Computed values

At the r2SCAN+rVV10 level, a substrate-free ZrO<sub>2</sub> film 6 cation layers thick, cut parallel to the (001) plane of the monoclinic P21/c crystal (2×1 cell, bare, doped with 1 Be for Zr and 1 O vacancy per 54 Å² cell, dopants in the outermost cation layer) (remark: not checked against measurements) shows a Be incorporation energy per Be (wurtzite BeO in, monoclinic ZrO<sub>2</sub> out) of 0.637 eV per Be and a doping-induced change in the vacuum level difference (dopant-side surface minus opposite surface) of -0.29 eV.
According to PBEsol on r2SCAN+rVV10 geometries, a free-standing rutile (P42/mnm) TiO<sub>2</sub>(110) slab with 6 cation layers (2×1 cell, bare, doped with 1 Be for Ti and 1 O vacancy per 38 Å² cell, dopants in the second cation layer) (remark: not checked against measurements) has a solution energy (taking up wurtzite BeO and giving off rutile TiO2) of 2.085 eV per Be and a doping-induced change in the vacuum level difference (dopant-side surface minus opposite surface) of 0.07 eV.